With r2SCAN meta-GGA, we obtain for ScZrIrCu [F-43m, no. 216] a minimum scandium–copper bond distance d_min of 2.82 angstrom, a minimum scandium–iridium bond distance d_min of 2.82 angstrom and a minimum zirconium–iridium bond distance d_min of 2.82 angstrom.
With r2SCAN meta-GGA, we obtain for TlNpO₂(CO₃) [P6₃/mmc, no. 194] a minimum carbon–oxygen bond distance d_min of 1.28 angstrom, a minimum neptunium–oxygen bond distance d_min of 1.82 angstrom and a minimum thallium–oxygen bond distance d_min of 3.08 angstrom.
With r2SCAN meta-GGA, we obtain for Rh₂TiSi [I4/mmm, no. 139] a minimum rhodium–silicon bond distance d_min of 2.64 angstrom and a minimum rhodium–titanium bond distance d_min of 2.64 angstrom.
With r2SCAN meta-GGA, we obtain for BaAu₂Al [P6₃/mmc, no. 194] a minimum gold–aluminum bond distance d_min of 2.67 angstrom and a minimum barium–gold bond distance d_min of 3.47 angstrom.